Calculated properties

Formula	Symmetry	Method	Degree of spin polarisation around EF [%]	Largest on-site spin moment [μB]
Fr2CuF6	Fm-3m	r2SCAN+rVV10	99.60	0.623